Computed values

Formula; Space group; Functional; Modulus of elasticity in shear [GPa]; E [GPa]; Poisson's ratio ν; Mass per unit volume [g cm⁻³]; Bulk modulus [GPa]; Universal anisotropy index A^U
W4O24P5; Cc, no. 9; r2SCAN+U; 34.5; 85.6; 0.24; 4.44; 52.3; 1.5